Simulation summary

With hybrid DFT (HSE06), we obtain for Sr4CdS5 (I4/m) a theoretical energy gap of 3.17 eV. Calculations on Na3AlF6 (I4/mmm) (at 15 GPa) with TPSS yield a theoretical energy gap of 6.30 eV.